At the r²SCAN+rVV10 level, the reaction Br* + H* → HBr(g) (recombinative desorption) at the two atoms of one dimer (Ge-Br and Ge-H) on (2×1)-reconstructed Si(001) slab with the remaining surface sites capped by Cl atoms (simulation box cross-sectional area: 2.36 nm2) shows a zero-point correction to the activation barrier of -0.05 eV and a zero-point correction to the reaction energy (to the separated products) of -0.07 eV.
According to harmonic transition-state theory on RPBE//rev-vdW-DF2, CH3CCHC(CH2)O(ads) → CH2CCHC(CH2)O(ads) + H(ads) on the Mo(110) surface has a log10(k1/s⁻¹), forward step, T = 200 °C of 8.2, a log10(k1/s⁻¹), forward step, T = 300 °C of 9.0, a log10(k1/s⁻¹), forward step, T = 400 °C of 9.6 and a log10 kb (s⁻¹ per site, unit coverages) at 300 °C of 7.2.
At the optB88-vdW//rev-vdW-DF2 level, the reaction CH3* → CH2* + H* on Al-terminated RuAl(100) precovered with 5.6 CH3 per nm² (slab area 1.07 × 10⁻¹⁴ cm² per cell) (remark: the same calculation in rev-vdW-DF2 missed its lab check on clean surfaces' barriers; the layer rearranges into a higher form than its reference, and a lower one may exist) shows an activation energy (Ea) relative to the adsorbed reactant state of 1.77 eV.
According to LAK on r²SCAN geometries, an O atom (bonded to 2 Ga and 2 Zn; 3.54 Å from the defect) at an O vacancy holding one H (charge -1; as H on metal; the missing O was bonded to 1 In, 1 Ga and 1 Zn; nearest metals Zn at 1.6 Å, In at 2.0 Å, Ga at 2.5 Å, Zn at 3.1 Å and Zn at 3.5 Å) in InGaZnO4 (amorphous, quench rate = 270 K/ps) (remark: such values missed their lab check; a learned potential made the glass; it may ionize in a larger cell; metals trap two of the electrons, and in HSE06 such forms are almost never as stable as charge +1; includes a lasting rearrangement of the glass) has a ¹⁷O NMR quadrupolar coupling parameter C_Q of -2.34 MHz.
According to RPBE on r²SCAN geometries, migration of the silicon vacancy in cobalt disilicide (Fm-3m) (host-atom diffusion) (remark: not checked against measurements; an upper bound; activation energies built on it missed their lab check) has an activation energy for migration in three dimensions of 1.67 eV.
According to r²SCAN-D4//ωB97X-D3(BJ), gaseous WCl4Br⁻ (triplet, anion of: bromotetrachlorotungsten) (remark: the singlet is spin-contaminated, so the true gap is probably about twice this) has an electronic energy of the singlet state with respect to the triplet state of 0.33 eV.
According to ωB97M-V/SMD//B3LYP-D4, aqueous Ge(GeH3)3-GeH3 (before any attack on the bond shown by the dash) has a Wiberg bond order between the central Ge and the leaving Ge of 0.98, a q_IAO(central Ge) of -0.10 e, an intrinsic atomic orbital (IAO) charge of the departing germanium of 0.29 e, a HOMO energy level (E_HOMO) of -9.221 eV and an orbital energy of the possibly diffuse LUMO of 1.117 eV.
According to PBEsol on HSE06 geometries, interstitial hydrogen complexed with interstitial hydrogen in monoclinic hafnia (P2_1/c) (charge -1, spin 1/2, about Ci symmetry, nucleus: Hf with 7 O at 2.04 to 2.25 Å, 4.39 Å from the atom with the most spin, mean of 2 alike) (remark: hardly checked against measurements for such a metal; this charge is never the stable one; the orbital term is left out, and may be large; the isotropic part lacks core polarization) has an A_iso(¹⁷⁷Hf) of 20.1 MHz and a ¹⁷⁷Hf anisotropic hyperfine parameter b (A∥ = a + 2b) of 0.45 MHz.
At the DFT (r2SCAN) level, an O atom (bonded to 4 In at 2.11 to 2.30 Å) (the lower in coupling of 2 such) in amorphous In-Ga-Zn-O (In:Ga:Zn = 10:1:1) (pristine structure from quench run 3) (remark: such values missed their lab check; a learned potential made the glass) shows a ¹⁷O NMR quadrupolar coupling parameter C_Q of 1.23 MHz and an electric-field-gradient (EFG) asymmetry η of 0.84.
At the PBE0-D3(BJ)//ωB97X-D3(BJ) level, the gas-phase dissociative ionization e⁻ + EtC≡CEt → CH3CH2CC⁺ (rearranged) + C2H5 + 2 e⁻ (parent molecule: 3-hexyne) shows a thermochemical threshold at 0 K of 13.08 eV.
According to DFT (r2SCAN), C at the Cu/SiO2 coincidence phase boundary, (111) plane of Cu against the O-terminated (0001) plane of α-quartz SiO2 (on the most loosely packed Cu site, 0.66 nm²/solute, 4:1 matched surface cells, rotated 0°, SiO2 strained by 2.8%/2.8%) (remark: not checked against measurements; an idealized interface, with no sites tried inside the SiO2; an atom of the other material was displaced) has a segregation energy relative to an interstitial site in bulk Cu (negative = favorable segregation) of -0.64 eV.
According to HSE06 on r²SCAN+rVV10 geometries, planar-constrained hexagonal h-AlN with 8.33% of the cations replaced by Sc (epitaxially strained to the (0001) plane of the wurtzite phase at -2% biaxial strain, single Al44Sc4N48 SQS) (remark: this method missed its lab check) has a calculated band gap (counting any defect levels) of 3.90 eV.